Compound & Space group & Case & Functional & Theoretical band gap [eV] & expt. \\
\hline
cubic BaZrO$_{3}$ & Pm$\bar{3}$m & biaxial ε$_{∥}$ = -2%, (110) plane & DFT (PBEsol) & 3.08 & unstrained BaZrO3 (cubic perovskite, Pm-3m): band gap 5.3 eV \\
C$_{28}$H$_{32}$HgO$_{9}$ & C2 & - & DD-r2SCANH & 4.78 & - \\